First-principles data

crystal, case, functional, result
[Zn(C6H5O2)(H2O)4]⁺ dissolved in water, "octahedral, singlet, ligand bound by 1 phenolic O and 1 phenolic OH, protonated at coordinated phenolic O; ligand, in any protonation state: catecholate", B3LYP-D4/C-PCM with no outer waters, bond length r(O-H) at the H bearing the most positive charge 0.971 Å; zero-point energy 511.4 kJ/mol; coordination number of Zn 6
aqueous [Pb(OH)(H2O)4]⁺, "roughly square pyramidal, singlet", B3LYP-D4/C-PCM with no outer waters, bond length r(O-H) at the H bearing the most positive charge 0.971 Å; zero-point energy 276.2 kJ/mol; coordination number of Pb 5